Computed values

Crystal; Space group; Case; Method; Remark; Conduction-band effective mass [m_e]; experiment
ZnAl4As4S; R3m, #160; under biaxial strain of -3.6% in the (0001) plane; PBEsol; -; 0.33; -
BaAg2C2O6; P-3, #147; -; LDA; -; 0.71; -
Cu2ZnSiS3Te; Amm2, #38; ordered Cm structure with 42% unlike-atom pairs; PBEsol; -; 0.18; -
SnZn3S2Se2; Cmm2, #35; -; HLE17; -; 0.33; -
SrMoS4; I4_1/amd, #141; -; TASK; -; 0.73; -
PbTaNbV2O11; R3m; -; PBEsol; -; 0.87; -
PbMn2Cl6; P-31m, #162; uniaxial [0001] strain of +2%; PBEsol; -; 1.16; -
ordered Ga0.6Al0.4P0.8As0.2; R3m, #160; under biaxial strain of +1% in the (0001) plane; PBEsol; -; 0.35; -
Cs2CdClI3; Immm; -; r2SCAN; -; 0.46; -
CsCl-type CsBr; Pm-3m, #221; under biaxial strain of -0.8% in the (110) plane; vdW-DF2; -; 0.32; -
CaPb2Te3; Immm, #71; -; PBEsol; -; 0.15; -
LaTaO4; Pbca, #61; under biaxial strain of -2.4% in the (001) plane; HSE06; -; 0.54; -
ordered AgSn0.5Si0.5Te2; P1, #1; uniaxial [010] strain of +4.5%; PBEsol; doubtful: the gap is so narrow that the bands may be inverted; 0.54; -
R-phase BiFeO3; -; -; r2SCAN+rVV10; -; 4.06; -
LuTaO4; Cmc2_1, #36; uniaxial [001] strain of +1%; PBEsol; -; 1.68; -
Cs4HClBr2; P2/m, #10; -; PBEsol; doubtful; 0.73; -
CH7P7O4; Pc, #7; +2% biaxial strain parallel to (100), zero out-of-plane strain; HSE06+D3; -; 2.52; -
Ca2Ti2SnO8; C2/m; -; r2SCAN; doubtful; 2.23; -
LiZnCdGaSe4; I-4, #82; under biaxial strain of +2.25% in the (110) plane; PBEsol; -; 0.13; -
SbGaS2Se; Cmc2_1, #36; -; rev-vdW-DF2; -; 0.54; -
LuI3; P63/m; +1.8% shear strain between [0001] and [11-20]; PBEsol+D3(BJ); doubtful: the differences between the cells may be largely numerical noise or rounding; 0.71; -
SrHSeBr; P6_3mc, #186; -; N12; -; 0.40; -
ordered Al0.75Ga0.25GeSe; R-3m, #166; -; rVV10; doubtful: the gap is so narrow that the bands may be inverted; 0.05; -
CdHgZn2S3Se; Cm; -; r2SCAN+rVV10; -; 0.13; -
Pb2SeBr2; R-3m, #166; uniaxial [1-100] strain of -1.2%; LDA; -; 0.26; -
C10H4Cl5NO2S; P-1, #2; uniaxial [001] strain of -2%; BEEF-vdW; -; 5.29; -
Hf4N2O5; I4cm, #108; -; r2SCAN+D3(BJ)-ATM; -; 0.81; -
C2H8ZnN2O4Te2; P21/c; at 8 GPa; HSE06; doubtful; 0.86; -
CsTl2NbSe4; I-42m; -; r2SCAN; doubtful; 1.12; -
TiO2; I4_1/a, #88; at the lattice parameters of NbO2; WC; -; 1.24; unstrained TiO2 (anatase, I41/amd): electron mass = 1 m_e (single crystal)
NaCl3; R-3m; -; HSE06; -; 0.74; -
C22H32O4; P-1; -; SCAN+rVV10; -; 1.00; -